DFT results

Q: What does PBEsol give for the (110) surface of AuIn8 in I4/mmm (13.9 Å film)?
A: The surface energy per unit area is 0.42 J m-2.